DFT results

amorphous SiO2 with 4.1 OH per nm², reaction O-H* + Zr(NMe2)4 → O-Zr(NMe2)3* + HNMe2 (with further changes of bonds; Zr(NMe2)4 = tetrakis(dimethylamido)zirconium), 1.45 nm² cell, gas at 10 Pa by transition-state theory on r2SCAN+rVV10 (remark: not checked against measurements; an upper limit; one patch of a glass that a learned potential made; other bonds change too; the slab has a lower form) → Arrhenius activation energy of desorption of the gaseous product (250 °C) 1.12 eV, log10 of the prefactor of desorption of the gaseous product in s⁻¹ (250 °C) 17.4, log10 of the rate constant of desorption of the gaseous product in s⁻¹ (250 °C) 6.6